Within harmonic transition-state theory on RPBE//rev-vdW-DF2, bond cleavage in Si₂H₆* giving SiH₃SiH₂* + H* on Si-terminated C54-TiSi₂(111) after preadsorption of 15.4 F atoms nm⁻² (1.36 nm² cell) (remark: the layer has a lower arrangement that the search missed; the surface itself rearranges; counts from the reactant's rearranged layer; the top may be too high, as its layer is in a higher form than the reactant's; may include a further rebuilding of the surface) is found to have a decadic logarithm of the reactive sticking coefficient at 300 °C in the absence of blocking by the layer of -25.4.
Within harmonic transition-state theory on rev-vdW-DF2, the elementary step CH₃CH₂I* → C₂H₅* + I* on EtCp-covered Mo(110) (2.3 EtCp nm⁻²) (1.75 nm² cell) (remark: this method missed its lab check on clean surfaces' barriers; the barrier may be too high, as the path starts above the reactants' lowest state; the barrier may be too low, as DFT didn't follow the whole path; any barrier to entering the layer is left out) is found to have a decadic logarithm of the reactive sticking coefficient at 300 °C in the absence of blocking by the layer of -0.2.